tetragonal protactinium dicarbide (PaC2) (I4/mmm, no. 139) by r²SCAN -> interband ε_2 at 3 eV 6.1, interband ε_2 at 5 eV 7.6
cubic praseodymium monobismuthide (PrBi) (Fm-3m, no. 225) by r2SCAN+rVV10 -> interband ε_2 at 0.5 eV 4.3, interband ε_2 at 0.75 eV 13, interband ε_2 at 1 eV 17, interband ε_2 at 1.25 eV 14, interband ε_2 at 1.5 eV 13, interband ε_2 at 2 eV 12
tetragonal La2Ag5Al3 (P-4m2, no. 115) by r²SCAN -> interband ε_2 at 0.5 eV 62, interband ε_2 at 0.75 eV 49, interband ε_2 at 1 eV 36, interband ε_2 at 1.25 eV 31, interband ε_2 at 1.5 eV 26, interband ε_2 at 2 eV 15
Mg2In8Sn (P4/mmm) by r²SCAN -> interband ε_2 at 3 eV 5.4, interband ε_2 at 5 eV 1.2
tetragonal LaCu4 (I-4m2, no. 119) by r²SCAN -> interband ε_2 at 3 eV 11, interband ε_2 at 5 eV 6.1
tetragonal LaCu6Ge2 (P4/mmm, no. 123) by r²SCAN -> interband ε_2 at 3 eV 10, interband ε_2 at 5 eV 7.7
tetragonal Sr2ScPt4Sn3 (P-4m2, no. 115) by r²SCAN -> interband ε_2 at 3 eV 11, interband ε_2 at 5 eV 5.9
YAm2O6 (Immm) by r²SCAN -> interband ε_2 at 0.5 eV 28, interband ε_2 at 0.75 eV 9.7, interband ε_2 at 1 eV 4.6, interband ε_2 at 1.25 eV 5.1, interband ε_2 at 1.5 eV 4.6, interband ε_2 at 2 eV 2.8
NbNi5Zn2 (I4/mmm) by r²SCAN -> interband ε_2 at 3 eV 18, interband ε_2 at 5 eV 6.9
TaNiP (P21/m) by r²SCAN -> interband ε_2 at 0.5 eV 72, interband ε_2 at 0.75 eV 49, interband ε_2 at 1 eV 37, interband ε_2 at 1.25 eV 27, interband ε_2 at 1.5 eV 23, interband ε_2 at 2 eV 18
Y2ScIn (P4/mmm) by r²SCAN -> interband ε_2 at 3 eV 7.6, interband ε_2 at 5 eV 6.8
tetragonal TaMo2 (I4/mmm, no. 139) by r²SCAN -> interband ε_2 at 3 eV 25, interband ε_2 at 5 eV 20